[r²SCAN+rVV10] monoclinic Cl8 H2 Hf1 Tl1 in C2/m, No. 12: C_abs/V of a small sphere in water (400–700 nm) = 4.5 μm²/μm³, C_abs/V of a small sphere in water (700–1350 nm) = 10 μm²/μm³
[r2SCAN] orthorhombic Ga2 Hf1 Pt1 in Cmcm, No. 63: C_abs/V of a small sphere in water (400–700 nm) = 12 μm²/μm³, C_abs/V of a small sphere in water (700–1350 nm) = 4.0 μm²/μm³
[r2SCAN] orthorhombic Ga1 In1 in Pmmm, No. 47: C_abs/V of a small sphere in water (400–700 nm) = 3.0 μm²/μm³, C_abs/V of a small sphere in water (700–1350 nm) = 1.0 μm²/μm³
[r2SCAN] tetragonal Ga1 Os1 Sc2 in P4/mmm, No. 123: C_abs/V of a small sphere in water (400–700 nm) = 11 μm²/μm³, C_abs/V of a small sphere in water (700–1350 nm) = 4.9 μm²/μm³
[r2SCAN] hexagonal In3 Pt1 Sc3 Sn2 in P-62m, No. 189: C_abs/V of a small sphere in water (400–700 nm) = 10 μm²/μm³, C_abs/V of a small sphere in water (700–1350 nm) = 3.8 μm²/μm³
[r2SCAN] orthorhombic Al5 Mg7 Sr1 in Imm2, No. 44: C_abs/V of a small sphere in water (400–700 nm) = 8.7 μm²/μm³, C_abs/V of a small sphere in water (700–1350 nm) = 2.2 μm²/μm³
[r2SCAN] cubic Mg1 Rh4 Se8 in F-43m, No. 216: C_abs/V of a small sphere in water (400–700 nm) = 13 μm²/μm³, C_abs/V of a small sphere in water (700–1350 nm) = 4.4 μm²/μm³
[r2SCAN] tetragonal Al2 Ba1 Cu4 in I4/mcm, No. 140: C_abs/V of a small sphere in water (400–700 nm) = 22 μm²/μm³, C_abs/V of a small sphere in water (700–1350 nm) = 6.7 μm²/μm³
[r2SCAN] tetragonal Ag3 Mg1 Sc2 in P4/mmm, No. 123: C_abs/V of a small sphere in water (400–700 nm) = 26 μm²/μm³, C_abs/V of a small sphere in water (700–1350 nm) = 7.1 μm²/μm³
[r2SCAN] monoclinic Ag1 Au4 Mg1 in C2/m, No. 12: C_abs/V of a small sphere in water (400–700 nm) = 31 μm²/μm³, C_abs/V of a small sphere in water (700–1350 nm) = 2.1 μm²/μm³
[r2SCAN] tetragonal Al2 Rh5 Sn1 Y2 in P4/mbm, No. 127: C_abs/V of a small sphere in water (400–700 nm) = 20 μm²/μm³, C_abs/V of a small sphere in water (700–1350 nm) = 4.2 μm²/μm³
[r2SCAN] tetragonal Mo1 Nb1 Pt14 in P4/mmm, No. 123: C_abs/V of a small sphere in water (400–700 nm) = 9.3 μm²/μm³, C_abs/V of a small sphere in water (700–1350 nm) = 2.2 μm²/μm³
[r2SCAN] orthorhombic Ba4 Pd1 Si3 in Pmm2, No. 25: C_abs/V of a small sphere in water (400–700 nm) = 17 μm²/μm³, C_abs/V of a small sphere in water (700–1350 nm) = 6.4 μm²/μm³
[r2SCAN] D022-MgAl₃: C_abs/V of a small sphere in water (400–700 nm) = 3.6 μm²/μm³, C_abs/V of a small sphere in water (700–1350 nm) = 1.5 μm²/μm³
[r2SCAN] LaNi4Cu8 in I4/mmm: C_abs/V of a small sphere in water (400–700 nm) = 16 μm²/μm³, C_abs/V of a small sphere in water (700–1350 nm) = 5.2 μm²/μm³
[r2SCAN] cubic uranium trisilicide in Pm-3m, No. 221: C_abs/V of a small sphere in water (400–700 nm) = 11 μm²/μm³, C_abs/V of a small sphere in water (700–1350 nm) = 3.7 μm²/μm³